Crystal	Space group	Case	Theory	Remark	Result
Si3N4 (amorphous, 4.3 NH2 + 4.3 NH per nm²)	-	surface N atom (bonded to 3 Si, and to Zr of the adsorbate; 1.5 Å below the adsorbate-free surface's top heavy atom) beside intact adsorbed ZrCl4, surface coverage 0.86 nm⁻²	r2SCAN on r2SCAN+rVV10 geometries	one small patch, and a learned potential made the glass; the surface is metastable, as it has a lower form	initial-state Bader charge of N (no core hole) -2.23 e; final-state Bader charge of N, including the core-hole charge -1.72 e
wurtzite GaN	P63mc	interstitial H next to interstitial N, charge 0, atom: N with 1 H at 1.03 Å, 1 N at 1.44 Å and 2 Ga at 1.91 Å, part of the defect	r2SCAN meta-GGA	-	ground-state partial charge on nitrogen from Bader analysis -1.01 e; Bader charge difference Δq of N (defective minus pristine crystal) 0.60 e